Calculated properties

Formula; Space group; System; Method; Remark; Result
BaSrPbF₆; Imm2, No. 44; -; MGGAC; -; hole conductivity effective mass (directional harmonic mean) 3.027 m_e
SnTeS₄; C2/m, No. 12; two-dimensional (2D) nanosheet, N = 5 layers; r2SCAN+D3(BJ)-ATM+SOC; doubtful: the cell may not be fully relaxed; CBM depth below vacuum 5.13 eV
SrLaAuGe; F-43m, No. 216; -; WC; -; "DOS near EF (about ±0.2 eV) 0.192 states/eV per atom; ⟨vF⟩ 3.918 10⁵ m/s"
Cu₂Ni₃Ge₂; R-3m, No. 166; neutral carbon interstitial defect, 28-atom host supercell, chemical potentials taken from the elemental phases; LDA; doubtful: it includes the strain energy of another functional's geometry; formation enthalpy 2.40 eV